Computed values

## rhombohedral perovskite CsGeI3
r²SCAN and r²SCAN+rVV10 results
remark: signs depend on the cell's orientation
lattice contribution to the linear electro-optic coefficient r51: -36.4 pm/V
lattice contribution to the linear electro-optic coefficient r22: 22.6 pm/V
lattice contribution to the linear electro-optic coefficient r13: -15.8 pm/V
lattice contribution to the linear electro-optic coefficient r33: -19.2 pm/V

## Sr2MgSb2 [Cmc21]
r²SCAN+rVV10 results
Sr-projected mean phonon frequency: 103 cm-1
Mg-projected mean phonon frequency: 214 cm-1
Sb-projected mean phonon frequency: 100 cm-1

## half-Heusler SnPtZr, at 600 K
r2SCAN results
phonon frequency below which 50% of the heat is carried for a grain size of 100 nm: 82 cm-1
phonon frequency below which 90% of the heat is carried for a grain size of 100 nm: 152 cm-1

## W2NaK3O8 [C2/c, no. 15], free holes
HSE06 with spin–orbit coupling results
remark: The holes are so heavy that they may hop rather than move in bands, which the calculation assumes
(PF/τ)_max (300 K): 11 ×10¹⁰ W/(m K² s)
(PF/τ)_max (600 K): 11 ×10¹⁰ W/(m K² s)
(PF/τ)_max (900 K): 10 ×10¹⁰ W/(m K² s)

## infinite-layer NiLaO2, at 600 K
r²SCAN+U results
Λ_median of heat-carrying phonons: 2.8 nm
median speed of heat-carrying phonons: 3.1 km s⁻¹
median lifetime of the phonons responsible for heat conduction: 1.3 ps

## CoNiCa2Si4O12 [C2, no. 5], at 300 K
r²SCAN+U results
κL along a in a single 100 nm grain: 4.2 W/m-K
lattice thermal conductivity along the b axis within a single 100 nm grain: 3.8 W/m-K
intragrain lattice thermal conductivity along c for a grain size of 100 nm: 7.9 W/m-K

## Sr2CaTe3 [P-3m1]
r²SCAN with spin–orbit coupling results
undoped Seebeck coefficient at 900 K in the density-of-states scattering model: -187 μV K⁻¹

## TlLiHPO3 [C2, no. 5]
r²SCAN+rVV10 and r²SCAN results
largest squared electromechanical coupling factor for thickness-shear vibration: 2.1 %
largest effective transverse piezoelectric coefficient of a clamped film: 0.16 C m⁻²
energy-harvesting figure of merit FOM_max: 0.3 GPa

## ordered GeSe0.875S0.125 [P-1, no. 2], at 600 K
r²SCAN+rVV10 results
median group velocity vg of the heat carriers in the most thermally resistive direction: 1.2 km s⁻¹
median phonon lifetime (heat-carrying modes, minimum-κ direction): 16 ps

## SrBa2Si6O12N2 [P-3, no. 147], at 300 K
r2SCAN results
Λ_median of heat-carrying phonons: 15 nm
median speed of heat-carrying phonons: 2.5 km s⁻¹
median lifetime of the phonons responsible for heat conduction: 6.4 ps

## α-AgSO4 [C2/c]
r²SCAN and HSE06 results
ion-clamped dielectric constant: 4.63
phonon contribution to the static permittivity: 4.39
refractive index: 2.15
birefringence Δn: 0.625
reflectivity below the band gap: 0.134
αel: 10.3 Å³ per formula unit

## SnNb2C MAX phase [P6_3/mmc, no. 194]
r2SCAN results
elastic compliance sum S11 + S12 at 0 K: 4.52 1/TPa
S13 at 0 K: -2.27 1/TPa
S33 at 0 K: 6.06 1/TPa

## CuBiCaS3 [P2_1/m, no. 11]
HSE06 with spin–orbit coupling results
undoped Seebeck coefficient at 600 K in the density-of-states scattering model: -687 μV K⁻¹
undoped Seebeck coefficient at 900 K in the density-of-states scattering model: -383 μV K⁻¹

## CaGa2As2 [P63/mmc], electrons
r²SCAN with spin–orbit coupling results
remark: The undoped crystal's own electrons and holes change the coefficient by 10 μV/K or more up to 10¹⁹ per cm³ at 600 K and up to 10¹⁹ at 900 K, and the second set's often at heavier doping and lower temperature too. Those values hang on the gap, and on giving electrons and holes the same relaxation time. r2SCAN usually makes a gap too narrow. HSE06 gives these bands a gap of 0.47 eV
Seebeck coefficient α for a doping density of 1e+18/cm³ at 600 K: -103 μV K⁻¹
Seebeck coefficient α for a doping density of 1e+19/cm³ at 600 K: -307 μV K⁻¹
Seebeck coefficient α for a doping density of 1e+20/cm³ at 600 K: -169 μV K⁻¹
Seebeck coefficient α for a doping density of 1e+21/cm³ at 600 K: -87 μV K⁻¹

## Ba2P2O7 [Pnma], at 300 K
r2SCAN results
frequency at which the normalised accumulated lattice thermal conductivity reaches 50%: 45 cm-1
frequency at which the normalised accumulated lattice thermal conductivity reaches 90%: 117 cm-1

## Li2O [P42/mnm], at 300 K
r2SCAN results
frequency at which the normalised accumulated lattice thermal conductivity reaches 50%: 179 cm-1
frequency at which the normalised accumulated lattice thermal conductivity reaches 90%: 365 cm-1